BLYP+U gives Cu2Ga2STe3 [C2, No. 5] (applied [100]–[010] shear of +5.4%) a strain energy per atom of 7.939 meV per atom and a shear stress τ of 1.696 GPa.